DFT results

FeCoPtNi in P2/m, (100) in-plane biaxial strain of -1% | EAM (force field) | volume: 11 Å³/atom
Ga2PSb in P3m1, P3m1 order with 50% unlike pairs | SevenNet-0 (machine-learned potential) | energy relative to the P3m1 order with 25% unlike pairs: 1.935 meV/atom
Hf2S in P63/mmc | GGA-PBEsol | volume: 19 Å³/atom
AuAg4NiSn2 in Amm2 | DFT-LDA | density of states within about 0.2 eV of the Fermi level: 0.392 states/eV per atom
TiTa4Cr5 in P4/mmm | optB88-vdW | density of states within about 0.2 eV of the Fermi level: 1.224 states/eV per atom
calcium orthovanadate (Ca3V2O8) in C2/m, -2.25% [010] uniaxial strain | HLE16 (remark: doubtful) | hole mass (harmonic mean over directions): 3.158 m_e
ScPtCo2 in P4/mmm | r²SCAN | volume: 14 Å³/atom
La2NiCu in Fm-3m | GGA-PBEsol | calculated band gap: 0.0 eV